Calculated properties

PBEsol predicts that Mn3GaVSe8 (space group R3m) (+0.5% biaxial strain parallel to (0001)) (remark: doubtful) has a net magnetic moment of 0.45 μB/atom. LDA gives CoRu5Sn6 (space group C2/m) (-2.4% biaxial strain parallel to (001)) a density of states within about 0.4 eV of the Fermi level of 1.025 states/eV per atom, a spin polarisation near the Fermi level of -17.04 % and a largest spin moment on one atom of 0.958 μB. LDA gives CoNi4Ru2Si4 (space group P3m1) (remark: doubtful: it includes the strain energy of another functional's geometry) a formation energy of -0.44 eV/atom. HSE06+D3 predicts that W3S2Se2Te2 (space group P3m1) (external pressure of 0.5 GPa) has a volume of 21.1 Å³/atom.